ordered AlAs0.5Sb0.5 [P-4m2] by r²SCAN -> average electron effective mass 0.18 m0
barium platinum fluoride BaPtF6 [R-3m] by PBEsol (remark: doubtful) -> average electron effective mass 1.55 m0